DFT results

HSE06 on r²SCAN geometries predicts that an ordered alloy with B on 1 of 8 In sites in InP (F-43m) (neutral In7BP8 cell of symmetry F-43m, in shear on (111) along [11-2], other stresses relaxed) (remark: on a coarse k-mesh that may miss the band edges) has an Eg at the highest stress reached in r2SCAN (highest filled to lowest empty state, 0 if the impurity supplies carriers) of 0.48 eV.
r2SCAN gives decohesion between adjacent (210) planes in LiF (Fm-3m, cubic) (cleaved between atomic layers 0.89 Å apart, each surface terminated by both Li and F) (remark: on a k-mesh that may miss the band edges) a calculated Eg (rigid opening δ = 1.05 Å) of 8.06 eV, a calculated Eg (rigid opening δ = 1.4 Å) of 7.47 eV, a calculated Eg (rigid opening δ = 1.9 Å) of 6.93 eV, a calculated Eg (rigid opening δ = 2.6 Å) of 6.57 eV and a calculated Eg (rigid opening δ = 3.6 Å) of 6.50 eV.
r2SCAN gives decohesion between adjacent (01-12) planes in AlN (P6₃mc, hexagonal) (wurtzite, corrugated cleavage with the two halves interlocking by 0.61 Å, N-terminated on both faces) (remark: this cut was chosen for its relaxed work, and a flat one may break fewer bonds; on a k-mesh that may miss the band edges) a calculated Eg (rigid opening δ = 0.15 Å) of 4.79 eV, a calculated Eg (rigid opening δ = 0.3 Å) of 4.48 eV, a calculated Eg (rigid opening δ = 0.45 Å) of 4.01 eV, a calculated Eg (rigid opening δ = 0.6 Å) of 3.44 eV, a calculated Eg (rigid opening δ = 0.66 Å) of 3.20 eV and a calculated Eg (rigid opening δ = 0.8 Å) of 2.52 eV.
HSE06 on r²SCAN geometries predicts that CdTe (F-43m) (in uniaxial strain normal to (100), lateral lattice held) (remark: past the first instability in r2SCAN; on a coarse k-mesh that may miss the band edges) has a bandgap at the r2SCAN peak stress of 0.00 eV.
r2SCAN predicts that SrF2 (Fm-3m) (fluorite-type structure, in shear on (111) along [11-2], other stresses relaxed) (remark: on a k-mesh that may miss the band edges) has a calculated bandgap under a shear strain of 0% of 7.60 eV, a calculated bandgap under a shear strain of 1.4% of 7.57 eV, a calculated bandgap under a shear strain of 3.5% of 7.51 eV, a calculated bandgap under a shear strain of 7% of 7.40 eV, a calculated bandgap under a shear strain of 10.5% of 7.26 eV and a calculated bandgap under a shear strain of 14% of 7.10 eV.
HSE06 on r²SCAN+rVV10 geometries gives BN (P6₃/mmc, hexagonal) (layered hexagonal, tensile strain along [10-10], remaining stress components relaxed to zero) (remark: on a coarse k-mesh that may miss the band edges) a band gap at r2SCAN+rVV10's highest stress of 4.98 eV.